DFT results

Q: What does LDA give for Ge substituting for Si (site 3 of 3) in Ti3MoSi4 (Cmc21) (12.5% Ge)?
A: The density of states within about 0.4 eV of the Fermi level is 0.605 states/eV per atom.